Calculated properties

According to GGA-PBEsol, a (110)-oriented surface of rock-salt LaSb (t_film = 4.6 Å) has an E_surf of 0.91 J m-2. According to LDA, a (11-20)-oriented surface of AgIn (No. 187) (t_film = 6.4 Å) has an E_surf of 0.81 J m-2. At the MACE-MPA-0 (machine-learned potential) level, a (100)-oriented surface of AgOPTh (No. 129) (t_film = 9.9 Å) shows an E_surf of 1.32 J m-2. At the r²SCAN level, a (001)-oriented surface of B1 AlN (t_film = 4.0 Å) shows an E_surf of 1.54 J m-2. According to LDA, the (110) surface of MgV2O6 (C2/m) (9.6 Å film) has an E_surf of 0.86 J m-2. At the MACE-MPA-0 (machine-learned potential) level, a (11-20)-oriented surface of IrRu (No. 187) (t_film = 9.5 Å) shows an E_surf of 3.15 J m-2. According to GGA-PBEsol, a (100)-oriented surface of CGeSi2 (No. 31) (t_film = 8.5 Å) has an E_surf of 1.20 J m-2. At the PET-OMAD-S (machine-learned potential) level, a (0001)-oriented surface of La3Y (No. 194) (t_film = 12.0 Å) shows an E_surf of 0.54 J m-2. According to LDA, a (100)-oriented surface of NbO2 (No. 12) (t_film = 18.5 Å) (remark: doubtful: it includes the strain energy of another functional's geometry) has an E_surf of 1.71 J m-2. According to PBE+D3(BJ), a (10-11)-oriented surface of rhombohedral Sb (No. 166) (t_film = 14.4 Å) has an E_surf of 0.50 J m-2. According to LDA, a (100)-oriented surface of GeS4Sc2 (No. 119) (t_film = 7.8 Å) has an E_surf of 0.56 J m-2. According to GGA-PBE, a (11-20)-oriented surface of CoCuGa3 (No. 156) (t_film = 4.1 Å) has an E_surf of 1.10 J m-2.